First-principles data

| compound | space group | case | lab value | theory | electron affinity [eV] |
|---|---|---|---|---|---|
| Fr₂Te₃ | Cmc2₁ | (110) face, 6.9 Å slab | - | rMS-RPBEl | 2.40 |
| AlBN₂ | Pc | (010) face, 11.3 Å slab | - | r²SCAN | 1.72 |
| SrMnF₆ | R3̄m | (112̄0) face, 10.7 Å slab | - | PBEsol+U | 6.31 |
| Cs₂RuO₂Cl₄ | I4/mmm | (101) face, 11.6 Å slab | - | MS-PBEl | 4.18 |
| CsRbOsO₄ | I4̄ | (100) face, 6.6 Å slab | - | HSEsol+SOC | 1.84 |
| GaAs | P4₂/mnm | (100) face, 13.8 Å slab | GaAs (F-43m): electron affinity = 4 eV (single crystal, (100) face, photoemission yield spectroscopy) | HSE06 | 3.83 |
| Rb₂ZrBr₆ | - | (111)-oriented slab, thickness t ≈ 12 Å (ordered-cell indices), Tl substitution at the outermost Rb sites | - | r²SCAN | 3.96 |
| Li₂CaI₄ | C2/m | (110) face, 8.6 Å slab | - | PBEsol | 2.66 |